Within r2SCAN+rVV10 shifted to the HSE06 gap, C$_8$H$_5$BrO$_3$ (P2$_1$/c) is found to have a refractive index n along [010] at λ = 589 nm of 1.82, a 589 nm refractive index for polarization 47° off the c-axis of 2.06 and a n (λ = 589 nm, E at 35° to a) of 2.09.